Calculated properties

With DFT-r2SCAN, we obtain for the (001) surface of Cu3V2O8 (P21/c) (ending in O (out of VO) over O, V (out of VO) and Cu) an occupied surface-state energy relative to the VBM of 0.21 eV, an E_CBM − E_SS (lowest unoccupied surface state) of 0.43 eV and a mean of the two principal surface stresses (tension positive) of -0.5 N/m.
With DFT-r2SCAN, we obtain for the (111) surface of Sr3WO6 (C2/m) (ending in O over O and O) an occupied surface-state energy relative to the VBM of 0.55 eV and a mean of the two principal surface stresses (tension positive) of -0.2 N/m.
Calculations on the (001) surface plane of vanadium dioxide (P4/ncc, no. 130) (outermost layer VO₂, subsurface VO₂) with r2SCAN+U yield an occupied surface-state energy relative to the VBM of 0.27 eV and a mean of the two principal surface stresses (tension positive) of 2.2 N/m.
Calculations on the (100) surface plane of ullmannite-type IrSbS (outermost layer SbS, subsurface Ir) with DFT-r2SCAN yield an occupied surface-state energy relative to the VBM of 0.48 eV, an E_CBM − E_SS (lowest unoccupied surface state) of 0.58 eV and a mean of the two principal surface stresses (tension positive) of 0.1 N/m.
With r2SCAN+rVV10, we obtain for the (100) surface plane of InLaBa₂Te₅ (Cmc2₁, no. 36) (outermost layer InLaBa2Te5, subsurface InLaBa2Te5) an occupied surface-state energy relative to the VBM of 0.20 eV and a mean of the two principal surface stresses (tension positive) of 0.4 N/m.
Calculations on the (001) surface plane of AgLaBaS₃ (Cmcm, no. 63) (outermost layer half a layer of BaAgS, subsurface S) with r2SCAN+rVV10 yield an occupied surface-state energy relative to the VBM of 0.27 eV and a mean of the two principal surface stresses (tension positive) of -0.1 N/m.
With DFT-r2SCAN, we obtain for the (10-11) surface of Ba2Zr7O16 (R-3) (ending in Zr over O) an occupied surface-state energy relative to the VBM of 0.24 eV, an E_CBM − E_SS (lowest unoccupied surface state) of 0.77 eV and a mean of the two principal surface stresses (tension positive) of -0.2 N/m.
With DFT-r2SCAN, we obtain for the (112̄2) surface plane of benitoite-type BaSi₄O₉ (outermost layer O, subsurface 2 O, SiO, O, O and Si) an occupied surface-state energy relative to the VBM of 0.93 eV and a mean of the two principal surface stresses (tension positive) of 2.0 N/m.
With DFT-r2SCAN, we obtain for the (110) surface plane of Ta₂Sr₃O₈ (C2/c, no. 15) (outermost layer SrO₂, subsurface O) an occupied surface-state energy relative to the VBM of 0.16 eV, an E_CBM − E_SS (lowest unoccupied surface state) of 0.46 eV and a mean of the two principal surface stresses (tension positive) of 0.0 N/m.
Calculations on the (100) surface plane of rutile manganese(II) fluoride (P4₂/mnm, no. 136) (outermost layer F, subsurface Mn) with r2SCAN+U yield an occupied surface-state energy relative to the VBM of 0.47 eV and a mean of the two principal surface stresses (tension positive) of 0.4 N/m.
With DFT-r2SCAN, we obtain for the (010) surface plane of UNaP₃O₁₁ (P2₁/c, no. 14) (outermost layer Na (out of NaO), subsurface O (out of NaO), 2 O, O, O, P, PO, O, U, PO, 2 O, O, O, 2 O, PO, U, O, PO, P, O, O, 2 O, NaO, NaO and 2 O) an occupied surface-state energy relative to the VBM of 0.24 eV, an E_CBM − E_SS (lowest unoccupied surface state) of 0.33 eV and a mean of the two principal surface stresses (tension positive) of 0.0 N/m.
With DFT-r2SCAN, we obtain for the (100) surface plane of tetragonal yttrium oxyfluoride (outermost layer YOF, subsurface YOF) an occupied surface-state energy relative to the VBM of 0.18 eV, an E_CBM − E_SS (lowest unoccupied surface state) of 1.06 eV and a mean of the two principal surface stresses (tension positive) of 1.1 N/m.
With DFT-r2SCAN, we obtain for the (100) surface plane of BeMgSi₂P₄ (I4̄, no. 82) (outermost layer 2 P, subsurface MgBeSi₂) an occupied surface-state energy relative to the VBM of 0.51 eV and a mean of the two principal surface stresses (tension positive) of 1.2 N/m.
Calculations on the (01-12) surface of delafossite AgRhO2 (R-3m) (ending in O over AgRh) with DFT-r2SCAN yield an occupied surface-state energy relative to the VBM of 0.31 eV and a mean of the two principal surface stresses (tension positive) of 0.4 N/m.
Calculations on the (112̄) surface plane of Mg₂BaSi₂O₇ (C2/c, no. 15) (outermost layer Ba, subsurface BaO and 4 O) with DFT-r2SCAN yield an occupied surface-state energy relative to the VBM of 0.92 eV, an E_CBM − E_SS (lowest unoccupied surface state) of 0.53 eV and a mean of the two principal surface stresses (tension positive) of -0.3 N/m.
With DFT-r2SCAN, we obtain for the (10-10) surface of La3NiAlS7 (P63) (ending in half a plane of Ni over S) an occupied surface-state energy relative to the VBM of 0.16 eV, an E_CBM − E_SS (lowest unoccupied surface state) of 0.55 eV and a mean of the two principal surface stresses (tension positive) of -0.1 N/m.